DFT results

MACE-MPA-0 (machine-learned potential) predicts that Hf5C4As in #71 has a Voigt–Reuss–Hill shear modulus of 134.9 GPa, an E_Hill of 331.5 GPa, a ν_VRH of 0.228, a polycrystalline longitudinal elastic wave velocity v_l of 5.623 km s⁻¹, a S-wave velocity of the polycrystalline material of 3.337 km s⁻¹ and a θ_D from elastic constants of 457.4 K. PET-OMat-S (machine-learned potential) predicts that Ca2LaPt2PdSn3 in #38 has a Voigt–Reuss–Hill shear modulus of 33.39 GPa, an E_Hill of 87.69 GPa, a ν_VRH of 0.313, a polycrystalline longitudinal elastic wave velocity v_l of 3.794 km s⁻¹, a S-wave velocity of the polycrystalline material of 1.980 km s⁻¹ and a θ_D from elastic constants of 231.2 K.